DFT results

crystal; system; theory; remark; distance between the attacked Nb and the leaving O [Å]; distance between the attacked Nb and the S of the molecule [Å]; internuclear distance r from the transferred H to the S of the attacking molecule [Å]; separation between the departing oxygen and the hydrogen being transferred [Å]
amorphous Nb2O5; reaction Nb-O + H2S → Nb-SH + H-O of one molecule with one Nb-O bond, at one 2.01 Å bond picked for a low transition state, with the attacked Nb bonded to 5 O, and the leaving O to 2 Nb at an angle of 151° to the bond, in the product; r²SCAN+rVV10; "a learned potential made the glass; other bonds change too; the attacked bond doesn't fully break"; 2.19; 2.84; 4.07; 1.02